DFT results

Fe2 S3 Sb1 (Pm), 121Sb Mössbauer spectrum by DFT-r2SCAN => isomer shift (IS) at the Sb site relative to InSb -1.39 mm/s, Sb Mössbauer quadrupole coupling constant e²qQ 13.07 mm/s, EFG V$_{zz}$ (Sb) -29.8 ×10²¹ V/m², antimony electric field gradient (EFG) asymmetry parameter 0.90
Au3 In1 Sb2 (I4/mmm), 121Sb Mössbauer spectrum by DFT-r2SCAN => isomer shift (IS) at the Sb site relative to InSb -1.44 mm/s, Sb Mössbauer quadrupole coupling constant e²qQ 4.28 mm/s, EFG V$_{zz}$ (Sb) -9.77 ×10²¹ V/m², antimony electric field gradient (EFG) asymmetry parameter 0.00